Simulation summary

- LaNi<sub>2</sub>Pt<sub>3</sub> (space group #65): SevenNet-l3i5 (machine-learned potential) compression modulus 151 GPa
- In<sub>2</sub>AlGaSb<sub>4</sub> (space group #121): PBE+D3(BJ) compression modulus 42 GPa
- AlGa<sub>2</sub>B<sub>3</sub>N<sub>3</sub>As<sub>3</sub> (space group #189): PBE+D3(BJ) compression modulus 77 GPa
- Lu<sub>2</sub>Zr<sub>2</sub>O<sub>7</sub> pyrochlore: PBEsol compression modulus 179 GPa